Calculated properties

Q: What does r²SCAN+rVV10 give for the reaction BCl3 → BCl2* + Cl* (dissociative adsorption) on clean (0001) surface of the α polymorph of Al2O3 (slab model with a 1.37 nm² lateral cell) (remark: the product has a lower form)?
A: The difference in zero-point energy between the product and the separated reactants (product minus reactants) is 0.02 eV.

Task: estimate the r²SCAN ΔSCF on r²SCAN+rVV10 geometries result for a surface O atom (bonded to 2 Hf, and to Zn of the adsorbate; 0.7 Å below the adsorbate-free surface's top heavy atom; one of 2 alike) beside the adsorbed product of the step O-H* + ZnEt2 → O-ZnEt* + C2H6 on hydroxylated monoclinic HfO2(001), with 7.6 bridging OH per nm² (coverage 0.95 per nm²) (remark: its lab check passed, but had no case like this; the product may have lower forms).
Answer: EB(O 1s) (adsorbate-free surface E_vac = 0, calibrated to one experimental line) 534.85 eV, O 1s BE shift from the substrate signal -0.45 eV, initial-state contribution to the substrate-referenced oxygen 1s binding-energy shift -0.50 eV and final-state contribution to the O 1s core-level shift relative to the substrate peak 0.05 eV